## Mg15 Mn1 O32 Si8 (space group R-3m)
r²SCAN0 results
remark: the magnetic order is undecided
net magnetization: 0.09 μB per atom

## Sr3Ga2O6 (space group R-3c)
HSEsol results
volume: 15.7 Å³/atom

## B16 Cu1 O48 Sr7 Zr8 (space group P1)
PBEsol results
mass density: 4.11 g/cm3
E_compound − E_competing phases: 64 meV atom⁻¹

## Cu2 Se2 Si1 Te2 Zn1 (space group C2), (100) surface
r²SCAN+rVV10 results
remark: may be polar
surface energy: 0.83 J/m²